clean p(2×2)-reconstructed Si₀.₅Ge₀.₅(100) surface with asymmetric dimers, reaction SiCl4 → SiCl3* + Cl*, 1.22 nm² supercell by r2SCAN+rVV10 (remark: one random arrangement of the alloy; the saddle covers only part of the step) -> zero-point correction to the transition-state energy (relative to the separated reactants) -0.01 eV
methylated amorphous SiO2 (a model of SiOCH), with 2.8 Si-CH3 and 1.4 OH per nm², carrying the product of O-H* + Ru(dmpd)2 → O-Ru(dmpd)* + Hdmpd, reaction Ru(dmpd)* + H2 → RuH* + Hdmpd, 1.45 nm² supercell by r2SCAN+rVV10 (remark: one patch of a glass that a learned potential made; the precursor's own reaction is doubtful; the slab may have a lower form) -> zero-point correction to the transition-state energy (relative to the separated reactants) 0.13 eV